Simulation summary

## alpha-gallium mononitride, C–Fe complex (C_Ga–Fe_Ga)
hybrid DFT (HSE06) results
association energy (Fermi energy at the valence band edge, energy cost of separating the pair): 0.24 eV
association energy (Fermi energy at mid-gap, energy cost of separating the pair): 0.09 eV
association energy (Fermi energy at the conduction band edge, energy cost of separating the pair): 0.81 eV
association energy (neutral pair from neutral constituents, energy cost of separating the pair): 1.26 eV

## 10H-carborundum (10-10) surface [P3m1, #156], terminated by SiC (out of Si3C3), with Si3C3 beneath, from the bulk band edges
DFT (r2SCAN) results
E_vac − E_CBM: 3.53 eV
experiment: SiC (4H, P63mc): electron affinity 3.2 eV

## Ga4TiO8 [C2/m], O vacancy, site 4i at 0.17 0 0.22, in the growth that favours it most
r²SCAN with HSE06 band edges results
remark: further charges may be stable
formation energy at the VBM for charge state +2: -5.11 eV
formation energy at the VBM for charge state 0: 1.98 eV

## orthorhombic KTb2CuS4 (011) surface [Cmcm, #63], S-terminated, with K and Tb beneath, from the bulk band edges
DFT (r2SCAN) results
remark: 4f levels left out
ionisation energy: 4.11 eV

## CuTiPSe5 [P-1], interstitial Se
hybrid DFT (HSE06) results
(2+/+) defect level above the top of the valence band: 0.31 eV
(2+/+) defect level below the bottom of the conduction band: 0.62 eV
(+/0) defect level above the top of the valence band: 0.42 eV
(+/0) defect level below the bottom of the conduction band: 0.51 eV

## HfSiO4 [I41/amd], Si on Hf's site next to Si on Hf's site
hybrid DFT (HSE06) results
remark: some electrons of Si_Hf–Si_Hf(-4) may be the host's own; Si_Hf–Si_Hf(-4) may not be converged
metastable (3-/4-) defect level above the top of the valence band: 6.10 eV
metastable (3-/4-) defect level below the bottom of the conduction band: 1.14 eV

## hexagonal Ce3CuGeS7 (10-10) surface [P63, #173], S-terminated, with S and Ce beneath
DFT (r2SCAN) results
vertical relaxation of surface sulfur (negative towards the centre of the slab): -0.04 angstrom

## B1 magnesium monoxide, B interstitial (B_i)
r²SCAN with HSE06 band edges results
no. of unpaired e⁻ (charge +3): 0.00
no. of unpaired e⁻ (charge +1): 0.00
no. of unpaired e⁻ (charge 0): 1
no. of unpaired e⁻ (charge -1): 2

## rhombohedral Lu3ScO6 [R-3, #148], substitutional Cr impurity at the Sc site (Cr_Sc), 3a site at (0, 0, 0)
r²SCAN with HSE06 band edges results
remark: Its formation energy is below zero at every Fermi level, so either the crystal takes up this defect in bulk, or a competing phase that would limit it isn't listed
no. of unpaired e⁻ (charge +3): 0.00
no. of unpaired e⁻ (charge +2): 1
no. of unpaired e⁻ (charge +1): 2
no. of unpaired e⁻ (charge 0): 3
no. of unpaired e⁻ (charge -1): 4

## monoclinic CaGe4O9 [C2, #5], Ca-on-Ge antisite (Ca_Ge), on the 4c site with fractional coordinates (0.22, 0.29, 0.32)
DD-RSH-CAM results
(2+/+) defect level above the top of the valence band: 2.56 eV
(2+/+) defect level below the bottom of the conduction band: 4.59 eV
(+/-) defect level above the top of the valence band: 3.02 eV
(+/-) defect level below the bottom of the conduction band: 4.13 eV
(-/2-) defect level above the top of the valence band: 3.30 eV
(-/2-) defect level below the bottom of the conduction band: 3.84 eV

## triclinic CaGe2O5, substitutional Li impurity at the Ca site (Li_Ca)
r²SCAN with HSE06 band edges results
remark: further charges may be stable
(0/-) defect level above the top of the valence band: 1.41 eV
(0/-) defect level below the bottom of the conduction band: 3.21 eV

## wadsleyite (dimagnesium silicate) [Imma, #74], (001) surface plane, terminated by a half layer of Mg4O4, with 2 O beneath
DFT (r2SCAN) results
vertical relaxation of surface oxygen (negative towards the centre of the slab): 0.11 angstrom
vertical relaxation of surface magnesium (negative towards the centre of the slab): -0.19 angstrom

## triclinic NaSCN·2H2O [P-1, #2]
r²SCAN+rVV10 results
geometric thickness of one layer (without vdW radii): 4.65 angstrom
repeat distance per layer in the bulk: 5.96 angstrom
minimum interatomic separation between neighbouring layers: 1.88 angstrom

## orthorhombic Sc2PtCuGa4 (001) surface [Amm2, #38], Sc-terminated, with 2 Ga and Pt beneath and, on the other side, Sc-terminated, with 2 Ga and Cu beneath
DFT (r2SCAN) results
average surface formation energy: 1.35 J m-2
mean direction-averaged surface stress (tensile positive): 0.8 N/m

## tetragonal Mg2CdZnS4 [I-42m, #121], substitutional Li impurity at the Cd site (Li_Cd), Δμ at the growth limit of lowest defect ΔH_f
r²SCAN with HSE06 band edges results
remark: further charges may be stable
energy of defect formation with the Fermi level at the gap centre: 0.29 eV

## orthorhombic Li4CaB10O16(OH)4 [Pnc2, #30], Li-on-Ca antisite (Li_Ca)
r²SCAN with HSE06 band edges results
remark: further charges may be stable
zero-phonon transition energy for electron capture by the q = 0 defect: 4.89 eV
structural relaxation energy after a defect of charge 0 captures an electron: 1.91 eV
⟨ħω⟩ (e⁻ capture, initial q = 0): 140 meV
classical electron capture barrier ΔE_b (initial charge 0): 1.15 eV
vertical emission energy for radiative electron capture by the 0 state: 2.97 eV
emission linewidth at room temperature for electron capture by the 0 charge state: 1.22 eV

## C15 CaAl2 (111) surface, Ca-terminated, with Al beneath and, on the other side, terminated by 3 Al, with Ca beneath
DFT (r2SCAN) results
average surface formation energy: 1.03 J m-2
mean direction-averaged surface stress (tensile positive): 1.2 N/m

## triclinic C12H12CdI2N6 (010) surface [P-1, #2], H-terminated, with C and NH2 beneath, from the bulk band edges
r²SCAN+rVV10 results
E_vac − E_CBM: 3.53 eV

## rhombohedral Ga3O3(PO4) [R3m, #160], substitutional Sn impurity at the Ga site (Sn_Ga), Δμ at the growth limit of lowest defect ΔH_f
r²SCAN with HSE06 band edges results
energy of defect formation with the Fermi level at the gap centre: 0.03 eV

## BaMnP2O7 [P21/c], (010) surface, ending in P over O
r²SCAN+U results
surface energy σ: 0.85 J m-2

## tetragonal Ca2AuZn7 [P-4m2, #115], (Au_Zn + Zn_Au) defect complex, charge: 0
DFT (r2SCAN) results
site-exchange energy for two neighboring atoms: -0.16 eV

## tetragonal Li8N2Se [I41md, #109], substitutional Ce impurity at the Li site (Ce_Li), 4a site at (0, 0, 0.42)
r²SCAN with HSE06 band edges results
no. of unpaired e⁻ (charge +3): 0.00
no. of unpaired e⁻ (charge +2): 1
no. of unpaired e⁻ (charge +1): 2

## orthorhombic La3InO6 [Cmc21, #36], substitutional Cl impurity at the O site (Cl_O), Wyck. 4a, frac. coords. 0 0.47 0.73, most defect-favoring growth limit
r²SCAN with HSE06 band edges results
energy of defect formation with the Fermi level at the gap centre: 0.76 eV

## BaSr2Ga4 [Immm], (011) surface, ending in half a plane of Ba over Sr
DFT (r2SCAN) results
vertical relaxation of surface barium (negative towards the centre of the slab): -0.24 angstrom